Calculated properties

At the HSE06 level, a (110) film of CaLaCuGa (about 10 Å thick, with Sr for the outermost Ca) shows a theoretical VBM–CBM gap of 0.0 eV. According to rev-vdW-DF2, a sheet of 1T-HfS2 [P-3m1] (3 layers) has an electron affinity of 5.4 eV.